Simulation summary

BN (space group F-43m), Cu on B's site, charge +1, spin 3/2, about Td symmetry, nucleus: B with 4 N at 1.55 to 1.56 Å, 5.13 Å from the atom with the most spin, mean of 12 alike by r2SCAN on HSE06 geometries (remark: in a test radical the isotropic part was over 25% off the all-electron value) -> isotropic component of the boron-11 hyperfine interaction 0.00 MHz, axial part b of the boron-11 hyperfine tensor (where A∥ = a + 2b) 0.31 MHz